{"formula": "Ga2IrRuLa", "sg": "I-4m2, tetragonal", "xc": "r²SCAN+SOC", "near-Fermi-level density of states (DOS, window half-width ≈ 0.2 eV) [states/eV per atom]": 0.372}
{"formula": "Ti3Al2", "sg": "R-3m", "xc": "PBEsol+SOC", "near-Fermi-level density of states (DOS, window half-width ≈ 0.2 eV) [states/eV per atom]": 0.852, "maximum spin magnetic moment on a single atom [μ_B]": 0.496, "magnitude of the largest atomic orbital magnetic moment [μ_B]": 0.011}
{"formula": "Cu2W", "sg": "I4/mmm, tetragonal", "case": "at the lattice parameters of TaCu2", "xc": "BEEF-vdW", "near-Fermi-level density of states (DOS, window half-width ≈ 0.2 eV) [states/eV per atom]": 0.589, "avg. Fermi velocity v_F [10⁵ m/s]": 4.993}
{"formula": "Fe7Al2", "sg": "P-3m1", "case": "+1.2% biaxial strain in the (0001) plane", "xc": "PBEsol", "near-Fermi-level density of states (DOS, window half-width ≈ 0.2 eV) [states/eV per atom]": 0.851, "near-E_F spin polarization [%]": -17.72, "maximum spin magnetic moment on a single atom [μ_B]": 2.365, "strain energy E_s [meV atom⁻¹]": 3.616, "mean biaxial stress (tension positive) [GPa]": 4.412}
{"formula": "Ti3Cu2", "sg": "I4/mmm", "xc": "HSEsol", "near-Fermi-level density of states (DOS, window half-width ≈ 0.2 eV) [states/eV per atom]": 0.774}
{"formula": "InRh2Zn", "sg": "Fm-3m, cubic", "case": "at the lattice parameters of LiRh2In", "xc": "r²SCAN+SOC", "near-Fermi-level density of states (DOS, window half-width ≈ 0.2 eV) [states/eV per atom]": 0.308}
{"formula": "SnPtSc", "sg": "F-43m, cubic", "xc": "MS2", "near-Fermi-level density of states (DOS, window half-width ≈ 0.2 eV) [states/eV per atom]": 0.838, "avg. Fermi velocity v_F [10⁵ m/s]": 3.841}
{"formula": "HgTa8", "sg": "I4/mmm, tetragonal", "xc": "PBEsol", "near-Fermi-level density of states (DOS, window half-width ≈ 0.2 eV) [states/eV per atom]": 0.817, "Voigt–Reuss–Hill shear modulus [GPa]": 44.79, "Young's modulus E in the Hill approximation [GPa]": 125.1, "C11 [GPa]": 228.3, "C12 [GPa]": 216.0, "C13 [GPa]": 161.5}
{"formula": "BiIn2Ni3", "sg": "P-6m2, hexagonal", "xc": "r2SCAN", "remark": "doubtful", "near-Fermi-level density of states (DOS, window half-width ≈ 0.2 eV) [states/eV per atom]": 0.417}
{"formula": "PdPtGe4", "sg": "P4/mmm, tetragonal", "case": "at the lattice parameters of PtPdSn4", "xc": "HSE06", "near-Fermi-level density of states (DOS, window half-width ≈ 0.2 eV) [states/eV per atom]": 0.436}
{"formula": "Ga3NPAs", "sg": "P3m1, trigonal", "case": "at p = 10 GPa", "xc": "HLE17", "near-Fermi-level density of states (DOS, window half-width ≈ 0.2 eV) [states/eV per atom]": 0.073}
{"formula": "Pt2RhSc", "sg": "P4/mmm, tetragonal", "xc": "MS-B86bl", "near-Fermi-level density of states (DOS, window half-width ≈ 0.2 eV) [states/eV per atom]": 0.714, "avg. Fermi velocity v_F [10⁵ m/s]": 4.735}
{"formula": "AlTi2HfC4", "sg": "Pmmm, orthorhombic", "xc": "LAK", "near-Fermi-level density of states (DOS, window half-width ≈ 0.2 eV) [states/eV per atom]": 0.351}
{"formula": "VSi2C3", "sg": "P3m1", "xc": "LDA", "near-Fermi-level density of states (DOS, window half-width ≈ 0.2 eV) [states/eV per atom]": 0.500, "maximum spin magnetic moment on a single atom [μ_B]": 0.000}
{"formula": "Ti2ZrO", "sg": "Cmmm, orthorhombic", "xc": "PBEsol", "near-Fermi-level density of states (DOS, window half-width ≈ 0.2 eV) [states/eV per atom]": 0.634, "avg. Fermi velocity v_F [10⁵ m/s]": 2.923}
{"formula": "TiSrGe", "sg": "P4/nmm, tetragonal", "xc": "AM05", "near-Fermi-level density of states (DOS, window half-width ≈ 0.2 eV) [states/eV per atom]": 1.124, "maximum spin magnetic moment on a single atom [μ_B]": 0.000}
{"formula": "MgTiCuPt", "sg": "I-4m2", "case": "on the lattice of MgTiIrPt", "xc": "PBEsol", "near-Fermi-level density of states (DOS, window half-width ≈ 0.2 eV) [states/eV per atom]": 0.754, "avg. Fermi velocity v_F [10⁵ m/s]": 2.785, "Drude plasma energy ħω_p averaged over directions [eV]": 3.590, "ab-plane unscreened plasma frequency [eV]": 3.799, "Drude plasma energy ħω_p along the c axis [eV]": 3.130, "directionally averaged resistivity–mean free path product [10⁻¹⁶ Ω m²]": 12.59}
{"formula": "Sn3CuBa", "sg": "I4mm, tetragonal", "xc": "optB88-vdW", "near-Fermi-level density of states (DOS, window half-width ≈ 0.2 eV) [states/eV per atom]": 0.305, "Voigt–Reuss–Hill shear modulus [GPa]": 19.87, "Young's modulus E in the Hill approximation [GPa]": 52.34, "C11 [GPa]": 64.81, "C12 [GPa]": 46.67, "C13 [GPa]": 31.69}
{"formula": "In2Cu3Ti", "sg": "P4/mmm, tetragonal", "xc": "HSE12s", "near-Fermi-level density of states (DOS, window half-width ≈ 0.2 eV) [states/eV per atom]": 0.258, "near-E_F spin polarization [%]": 6.33, "maximum spin magnetic moment on a single atom [μ_B]": 0.824}
{"formula": "trinickel aluminide", "sg": "Fm-3m, cubic", "xc": "r2SCAN", "near-Fermi-level density of states (DOS, window half-width ≈ 0.2 eV) [states/eV per atom]": 0.693, "avg. Fermi velocity v_F [10⁵ m/s]": 3.085}
{"formula": "BaNiCu", "sg": "P-6m2", "case": "on the lattice of BaNiZn", "xc": "r2SCAN", "near-Fermi-level density of states (DOS, window half-width ≈ 0.2 eV) [states/eV per atom]": 0.643, "avg. Fermi velocity v_F [10⁵ m/s]": 3.881, "maximum spin magnetic moment on a single atom [μ_B]": 0.000, "Drude plasma energy ħω_p averaged over directions [eV]": 3.538, "ab-plane unscreened plasma frequency [eV]": 3.923, "Drude plasma energy ħω_p along the c axis [eV]": 2.601}
{"formula": "L12 GaFe3", "sg": "Pm-3m, cubic", "xc": "LAK", "near-Fermi-level density of states (DOS, window half-width ≈ 0.2 eV) [states/eV per atom]": 0.626, "avg. Fermi velocity v_F [10⁵ m/s]": 3.673, "near-E_F spin polarization [%]": -45.63, "maximum spin magnetic moment on a single atom [μ_B]": 2.802, "measured": "GaFe3 (Fm-3m): ordered moment 2.18 μB (for Fe, 298 K, site D)"}
{"formula": "IrTa2", "sg": "I4/mmm, tetragonal", "case": "at the lattice parameters of Zr2Ir", "xc": "r2SCAN", "near-Fermi-level density of states (DOS, window half-width ≈ 0.2 eV) [states/eV per atom]": 1.064, "avg. Fermi velocity v_F [10⁵ m/s]": 4.009, "Drude plasma energy ħω_p averaged over directions [eV]": 5.423, "ab-plane unscreened plasma frequency [eV]": 5.734, "Drude plasma energy ħω_p along the c axis [eV]": 4.742, "directionally averaged resistivity–mean free path product [10⁻¹⁶ Ω m²]": 8.399}
{"formula": "Ta5V3", "sg": "P4/mmm, tetragonal", "xc": "OFR2", "near-Fermi-level density of states (DOS, window half-width ≈ 0.2 eV) [states/eV per atom]": 1.601}
{"formula": "In2CoPd", "sg": "Fm-3m, cubic", "xc": "HSE06", "near-Fermi-level density of states (DOS, window half-width ≈ 0.2 eV) [states/eV per atom]": 0.211, "near-E_F spin polarization [%]": -10.54, "maximum spin magnetic moment on a single atom [μ_B]": 1.914}
{"formula": "NbZnF6", "sg": "P312, trigonal", "case": "+1.6% biaxial strain parallel to (0001)", "xc": "PBEsol", "near-Fermi-level density of states (DOS, window half-width ≈ 0.2 eV) [states/eV per atom]": 1.592, "strain energy E_s [meV atom⁻¹]": 1.531, "mean biaxial stress (tension positive) [GPa]": 0.966}
{"formula": "Sn2Te3", "sg": "P-3m1", "xc": "r²SCAN+rVV10", "near-Fermi-level density of states (DOS, window half-width ≈ 0.2 eV) [states/eV per atom]": 0.430}
{"formula": "Ga2VTi3N2", "sg": "P3m1, trigonal", "xc": "LDA", "near-Fermi-level density of states (DOS, window half-width ≈ 0.2 eV) [states/eV per atom]": 0.522}
{"formula": "TaRuCN", "sg": "Amm2, orthorhombic", "xc": "BEEF-vdW", "near-Fermi-level density of states (DOS, window half-width ≈ 0.2 eV) [states/eV per atom]": 0.515}
{"formula": "Co2V", "sg": "Immm, orthorhombic", "xc": "PBEsol", "near-Fermi-level density of states (DOS, window half-width ≈ 0.2 eV) [states/eV per atom]": 1.405, "avg. Fermi velocity v_F [10⁵ m/s]": 2.398, "near-E_F spin polarization [%]": -36.54, "Voigt–Reuss–Hill shear modulus [GPa]": 95.20, "Young's modulus E in the Hill approximation [GPa]": 252.5, "maximum spin magnetic moment on a single atom [μ_B]": 0.788}
{"formula": "Sc4SiSe3", "sg": "I4/mmm", "xc": "LDA", "near-Fermi-level density of states (DOS, window half-width ≈ 0.2 eV) [states/eV per atom]": 0.402}
{"formula": "AlCuCa", "sg": "P-62m, hexagonal", "xc": "HSE06", "near-Fermi-level density of states (DOS, window half-width ≈ 0.2 eV) [states/eV per atom]": 0.412}